Simulation summary

Q: What does DFT (PBEsol) give for La2NiZn in Amm2, no. 38 (biaxial ε_∥ = -1.5%, (001) plane)?
A: The density of states N(E) averaged over approximately E_F ± 0.2 eV is 1.082 states/eV per atom, the Fermi-surface average of v_F is 2.359 10⁵ m/s, the strain-induced change in total energy is 2.000 meV/atom and the half-trace of the in-plane stress tensor (compression negative) is -0.728 GPa.

Task: estimate the HSE12s result for LuSc2S4 in C2/m, no. 12.
Answer: volume per atom 21.0 Å³ per atom

Q: What does DFT-LDA give for RbCdP in P4/nmm?
A: The volume per atom is 25.4 Å³ per atom.

Q: What does DFT (PBEsol) give for ordered KBeP0.5As0.5 in P-6m2, no. 187 (remark: doubtful)?
A: The low-frequency dielectric constant is 9.8.